the La-Zn-Sn compound La₂Zn₅Sn (space group Cmcm) was studied in r2SCAN+rVV10, where its formation enthalpy equals -0.52 eV per atom.
Gd₂HfB₄ (gadolinium hafnium boride) (space group C2/m) was studied in r2SCAN, where its volume equals 14.0 Å³ per atom.